Simulation summary

r2SCAN+U predicts that lutetium manganite in #62 has an rms displacement of O along the a axis at 298 K of 0.077 Å, a b-axis RMS displacement of O at 298 K of 0.078 Å and an rms thermal displacement of O atoms parallel to c at 298 K of 0.074 Å.
r2SCAN+U+rVV10 gives cobalt dibromide in #164 an rms thermal displacement of Co atoms parallel to c at 298 K of 0.151 Å, an rms displacement of Co perpendicular to c at 298 K of 0.106 Å, an rms thermal displacement of Br atoms parallel to c at 298 K of 0.129 Å and an rms displacement of Br perpendicular to c at 298 K of 0.112 Å.